First-principles data

transition-state theory with Eckart tunneling on CCSD(T)//ωB97X-D3(BJ) gives the gas-phase reaction between SiHCl3 and NH2 yielding SiCl3 and NH3 by abstraction (remark: this method's rates of abstraction were about tenfold off measurements) a log10 of the rate constant in cm³ molecule⁻¹ s⁻¹ (100 °C, high-pressure limit) of -15.4, a log10 of the rate constant in cm³ molecule⁻¹ s⁻¹ (200 °C, high-pressure limit) of -14.8, a log10 of the rate constant in cm³ molecule⁻¹ s⁻¹ (300 °C, high-pressure limit) of -14.4 and a log10 of the rate constant in cm³ molecule⁻¹ s⁻¹ (400 °C, high-pressure limit) of -14.1.
LC-ωPBE-D3(BJ)/SMD//B3LYP-D4 predicts that the aqueous oxidation of the Si-Si bond of Si(OSiH3)(SiH3)2-SiH3 (a cluster model of silicon under its native oxide) by peracetic acid (3 additional explicit water molecules, 1 M etchant, stepwise oxidation) (remark: this method missed its lab check) has a Gibbs energy of the reactant complex relative to the separated reactants (25 °C) of 23.3 kJ/mol, a Gibbs energy of the intermediate relative to the separated reactants (adduct, 25 °C) of 72.3 kJ/mol, a Gibbs energy of the second transition state relative to the separated reactants (Si-O forms, Si-Si breaks, O-O breaks and H transfer, 25 °C) of 114.2 kJ/mol and a Gibbs energy of the product complex relative to the separated reactants (25 °C) of -490.5 kJ/mol.
RPBE//rev-vdW-DF2 predicts that the decomposition of chemisorbed or physisorbed AlH(CH2CHCH2) to surface-bound Al(CH2CHCH2) and H on Al/Ni-terminated NiAl(110) (remark: this method puts whole depositions too far uphill) has a reaction energy (each species adsorbed separately) of -0.11 eV.
CCSD(T)//ωB97X-D3(BJ) gives the gas-phase electron-impact dissociative ionization e + MoBr(CO)2 → MoBr(CO)⁺ + CO + 2e (remark: not checked against measurements; a ground state's spin is unsure) a thermochemical threshold energy at 0 K of 9.22 eV.
binary-encounter-Bethe (BEB) theory on Hartree-Fock orbitals with an ωB97M-V threshold gives gaseous Rh(O)H (name: hydridooxorhodium) (remark: not checked against measurements; Hartree-Fock's electronic state may differ from DFT's) a peak total electron-impact ionization cross section of 6.91 Å² and an electron energy at the peak of the ionization cross section of 86 eV.
B2GP-PLYP-D3(BJ)//ωB97X-D3(BJ) predicts that the gas-phase dissociative electron attachment e⁻ + IrOBr4 → IrBr4 + O⁻ (remark: not checked against measurements; a ground state's spin is unsure) has a thermochemical threshold energy at 0 K of 1.88 eV.
PW6B95-D3(BJ)//ωB97X-D3(BJ) gives the WOCl3 + HCl abstraction channel of the gas-phase H + WOCl4 reaction (remark: the same calculation in ωB97M-V missed its lab check on activation energies; strong spin-orbit coupling is left out) an activation enthalpy at 298 K (from separated reactants, doublet path) of -2.2 kJ/mol.
RPBE//rev-vdW-DF2 predicts that Nb(CH3)2Cl(ads) → Nb(CH3)Cl(ads) + CH3(ads) on NbSi2(10-12) with Si termination (remark: this method puts whole depositions too far uphill; the surface itself rearranges) has a reaction energy (each species adsorbed separately) of -0.80 eV.
HISS + one-dimensional multiphonon theory with HSE06 coupling gives an In-on-As antisite defect in CuAu-I ordered InGaAs2 (total spin moment of 1 μB in the +1 charge state and 0 μB in the 0 charge state) (remark: from an extrapolated curve; such values missed their lab check badly, and real capture can be far faster) a direct multiphonon capture cross-section at 300 K (hole capture at charge 0) of 3.1e-14 cm².
HSE06 on r²SCAN+rVV10 geometries predicts that rs-GaN with 33.3 cation% Lu (cell and ions relaxed to zero stress, single Ga32Lu16N48 SQS cell) (remark: this method missed its lab check) has a computed band gap (counting any defect levels) of 2.8 eV.
r²SCAN+rVV10 predicts that an isolated slab with 6 metal-atom layers built from bulk P42/nmc ZrO2 in the (001) orientation (each surface loses 1 O per 26 Å² cell and gains 2 Cl per O lost, hkl referred to a 3.6 × 3.6 × 5.2 Å cell) (remark: not checked against measurements; it may have no barrier to the lower form; only metastable) has a spacing between cation layers 1 and 2 (counted from the surface, mean of both faces) of 2.524 Å, a spacing between cation layers 2 and 3 (counted from the surface, mean of both faces) of 2.606 Å and a spacing between cation layers 3 and 4 (counted from the surface, mean of both faces) of 2.587 Å.
GGA-PBEsol gives the asymmetric 48.2° grain boundary (5 -7 1)/(-1 -1 1) (Σ15) in fcc Ir (remark: not checked against measurements) a grain boundary energy of 1.84 J/m².